Calculated properties

Al3Ti [I4/mmm], dissolved Pd, chemical-potential range limited by precipitation of the pure elements or by vacancies forming spontaneously, without other compounds as competing phases
functional: optB86b-vdW on r2SCAN geometries
remark: the same calculation in r2SCAN missed its lab check; this route is in doubt
activation energy for Al-vacancy-mediated diffusion at equilibrium under Ti-rich conditions, referenced to the most stable site: 2.82 eV
Q (V_Al mechanism, equilibrium, Al-rich, from the most stable site): 4.44 eV

AlRu [Pm-3m], dissolved Pd, chemical-potential range limited by precipitation of the pure elements or by vacancies forming spontaneously, without other compounds as competing phases
functional: RPBE on r2SCAN geometries
remark: the same calculation in r2SCAN missed its lab check; this route is in doubt
activation energy for Al-vacancy-mediated diffusion at equilibrium under Ru-rich conditions, referenced to the most stable site: 6.62 eV
Q (V_Al mechanism, equilibrium, Al-rich, from the most stable site): 10.42 eV

ScAl3 [Pm-3m], dissolved Cu, chemical-potential range limited by precipitation of the pure elements or by vacancies forming spontaneously, without other compounds as competing phases
functional: PBEsol on r2SCAN geometries
remark: the same calculation in r2SCAN missed its lab check
Q (V_Al mechanism, equilibrium, Al-rich, from the most stable site): 2.76 eV
activation energy for Al-vacancy-mediated diffusion at equilibrium under Sc-rich conditions, referenced to the most stable site: 2.13 eV

Al2Cu [I4/mcm], dissolved Au, chemical-potential range limited by precipitation of the pure elements or by vacancies forming spontaneously, without other compounds as competing phases
functional: r²SCAN
remark: this method missed its lab check; this route is in doubt
activation energy for Al-vacancy-mediated diffusion at equilibrium under Cu-rich conditions, referenced to the most stable site: 1.38 eV
Q (V_Al mechanism, equilibrium, Al-rich, from the most stable site): 2.23 eV

AlNi [Pm-3m], dissolved Mn, chemical-potential range limited by precipitation of the pure elements or by vacancies forming spontaneously, without other compounds as competing phases
functional: RPBE on r2SCAN geometries
remark: the same calculation in r2SCAN missed its lab check
activation energy for Al-vacancy-mediated diffusion at equilibrium under Ni-rich conditions, referenced to the most stable site: 2.69 eV
Q (V_Al mechanism, equilibrium, Al-rich, from the most stable site): 4.35 eV